compound	space group	case	theory	remark	Q (V_Ru mechanism, equilibrium, Ru-rich, from the most stable site) [eV]	activation energy for Al-vacancy-mediated diffusion at equilibrium under Ru-rich conditions, referenced to the most stable site [eV]	activation energy for Ru-vacancy-mediated diffusion at equilibrium under Al-rich conditions, referenced to the most stable site [eV]	Q (V_Al mechanism, equilibrium, Al-rich, from the most stable site) [eV]
Ru2Al3	I4/mmm, no. 139	solute Sn atoms, chemical potentials bounded by the elemental phases or spontaneous vacancy formation, competing compounds not considered	RPBE on r2SCAN geometries	the same calculation in r2SCAN missed its lab check; this route is in doubt	7.74	2.81	3.42	4.10